DFT results

## hexagonal Hf2S (dihafnium sulfide) (P63/mmc)
BEEF-vdW results
density of states within about 0.2 eV of the Fermi level: 0.408 states/eV per atom

## ScHf4Rh5 (P4/mmm), (110) surface, 6.9 Å film
HSE results
density of states within about 0.2 eV of the Fermi level: 0.458 states/eV per atom